{"formula": "orthorhombic ZrTa2MoSi2", "sg": "#42", "xc": "PBEsol+DMFT", "maximum PM-phase persistent d-shell moment [μB]": 0.145, "largest instantaneous d-electron local moment [μB]": 1.776, "mass enhancement m*/m": 1.050}
{"formula": "orthorhombic Co2Te2ClBr", "sg": "#25", "case": "2D slab, 1 layer", "xc": "r2SCAN+rVV10", "remark": "doubtful", "vacuum work function [eV]": 6.4}
{"formula": "monoclinic Zr3Ni8Al", "sg": "#8", "case": "neutral v_Zr defect (next to 3 Al, 12 Ni and 1 Zr), 36-atom cell", "xc": "HSEsol", "DOS within ~0.4 eV of E_F [states/eV per atom]": 0.514}
{"formula": "cubic TiRh7", "sg": "#225", "case": "Zr_Ti defect, 1 in 4", "xc": "PET-OMat-S (machine-learned potential)", "substitution energy [eV]": -0.1}
{"formula": "tetragonal Ni8In(110) surface", "sg": "#139", "case": "10.7 Å film", "xc": "DFT (LDA)", "remark": "doubtful: it includes the strain energy of another functional's geometry", "specific surface energy [J/m^2]": 3.3}
{"formula": "tetragonal Sr3TiO5", "sg": "#140", "case": "Na_Sr defect (10-fold site), 1 in 12", "xc": "WC", "remark": "doubtful: it includes the strain energy of another functional's geometry", "substitution energy [eV]": 4.0}
{"formula": "BaRh2In5", "case": "thin (010)-oriented layer, about 8 Å thick (on the ordered crystal's own axes), with Ga for the outermost In", "xc": "DFT-HSE06", "vacuum work function [eV]": 3.9}
{"formula": "powellite (calcium molybdate)", "case": "Cu_Ca defect, 1 in 4", "xc": "LDA+U", "total spin moment per cell [μB]": 1, "highest spin moment of any atom [μB]": 0.675}
{"formula": "monoclinic InAl5Sb5As", "sg": "#6", "xc": "PET-MAD-S 1.6 (machine-learned potential)", "average volume per atom [A^3/atom]": 29}
{"formula": "Nb2TiVO8", "sg": "Imm2", "case": "(010) surface, 10.0 Å film", "xc": "DFT-r2SCAN", "remark": "doubtful: a label or description may not fit the structure that was computed", "mean nearest-neighbour distance [Å]": 1.910, "film thickness measured between the outermost atomic centers [Å]": 9.151, "shortest interatomic distance [Å]": 1.792}
{"formula": "D024 TiPt3", "xc": "DFT-r2SCAN", "E_form [eV per atom]": -0.9}
{"formula": "orthorhombic GaAl4P4As(100) surface", "sg": "#44", "case": "7.8 Å film", "xc": "TASK", "VBM depth below vacuum [eV]": 6.0}
{"formula": "cotunnite HfO2", "sg": "Pnma", "case": "Mo substituting for Hf, 1 in 8", "xc": "r2SCAN+D3(BJ)", "substitution energy [eV]": 6.2}
{"formula": "WTiO4", "case": "(110) film, about 7 Å thick ({100} on the underlying tetragonal axes)", "xc": "WC", "computed bandgap energy [eV]": 0.0}
{"formula": "orthorhombic LaCuHf2N4", "sg": "#63", "xc": "PET-OMAD-S (machine-learned potential)", "K_0 [GPa]": 185}
{"formula": "rock-salt lutetium monoselenide", "sg": "#225", "xc": "DFT-r2SCAN", "computed bandgap energy [eV]": 0.0}
{"formula": "Mn5Si3-type Y5Si3", "case": "Li_Si defect, 1 in 12", "xc": "HSE12s", "DOS within ~0.4 eV of E_F [states/eV per atom]": 0.571}
{"formula": "CaNi2In2", "sg": "C2/m", "case": "(010) surface, 8.0 Å film", "xc": "DFT-PBEsol", "specific surface energy [J/m^2]": 1.1}
{"formula": "rhombohedral GaAl7As4Sb4", "sg": "#160", "case": "neutral Ga_Al defect (site 6 of 7), 48-atom cell", "xc": "M05-2X", "computed widest DOS gap near the Fermi level E_F [eV]": 3.197, "computed E_gap (HOMO-LUMO) [eV]": 3.197}
{"formula": "orthorhombic V4SO7", "sg": "#44", "case": "middle pair", "xc": "HSE03", "remark": "doubtful: it includes the strain energy of another functional's geometry", "energy of the pair relative to the two isolated defects [eV]": -2.257}
{"formula": "tetragonal MoPt2Cu(110) surface", "sg": "#123", "case": "3.9 Å film", "xc": "DFT-r2SCAN", "mean nearest-neighbour distance [Å]": 2.591, "film thickness measured between the outermost atomic centers [Å]": 1.970, "shortest interatomic distance [Å]": 2.547}
{"formula": "MgAuSb", "case": "thin (110)-oriented layer, about 11 Å thick (on the ordered crystal's own axes), with Cd for the outermost Mg", "xc": "DFT-HSE06", "computed bandgap energy [eV]": 0.0}
{"formula": "monoclinic Cd2ZnS2Te", "sg": "#8", "xc": "Stillinger-Weber (force field)", "Hill shear modulus [GPa]": 32.28, "E_VRH [GPa]": 82.89, "isotropic Poisson ratio (VRH)": 0.284, "longitudinal sound speed in the polycrystalline material [km s⁻¹]": 4.548, "v_t (polycrystal) [km s⁻¹]": 2.497, "Debye characteristic temperature from elastic data [K]": 280.6}
{"formula": "monoclinic PtI2Br", "sg": "#15", "xc": "DFT-r2SCAN", "E_form [eV per atom]": -0.4}
{"formula": "tetragonal MgRh4Ge6", "sg": "#121", "xc": "DFT-HSE06", "DOS within ~0.4 eV of E_F [states/eV per atom]": 0.156}
{"formula": "monoclinic Ac4CuAg3O4SeS3", "sg": "#8", "xc": "DFT-HSE06", "E_form [eV per atom]": -2.2}
{"formula": "hexagonal CaAuAs(11-20) surface", "sg": "#186", "case": "11.0 Å film", "xc": "DFT-r2SCAN", "VBM depth below vacuum [eV]": 4.0}
{"formula": "tetragonal LaPt2ZnSi(100) surface", "sg": "#129", "case": "8.4 Å film", "xc": "rev-vdW-DF2", "vacuum work function [eV]": 3.8}
{"formula": "Ti5Ga2N3", "sg": "R-3m", "case": "neutral Ti vacancy (site 3 of 3), 40-atom cell", "xc": "DFT-HSE06", "DOS within ~0.4 eV of E_F [states/eV per atom]": 0.311}
{"formula": "triclinic RbLiH2BrCl3", "sg": "#1", "xc": "PET-MAD-S 1.6 (machine-learned potential)", "Hill shear modulus [GPa]": 6.09, "E_VRH [GPa]": 15.74, "maximum phonon frequency at Γ (simulation cell) [cm-1]": 1410, "ΔH_mix relative to RbLiH2Cl4 (I222) and RbLiH2Br4 (I222) [meV atom⁻¹]": -0.525, "isotropic Poisson ratio (VRH)": 0.292, "longitudinal sound speed in the polycrystalline material [km s⁻¹]": 2.941}
{"formula": "ZrNi6Si4", "sg": "P-6m2", "xc": "DFT-PBEsol", "K_0 [GPa]": 206}
{"formula": "MgVGe", "sg": "P4/nmm", "case": "(100) surface, 9.5 Å film", "xc": "AM05", "vacuum work function [eV]": 3.9}